PET-OMAD-S (machine-learned potential) gives Cd₂ZnS₃ (space group F222) a mean atomic volume of 22.8 Å3/atom.
DFT-PBE gives HfZr₇C₆N₂ (space group C2/m) a mean atomic volume of 12.8 Å3/atom.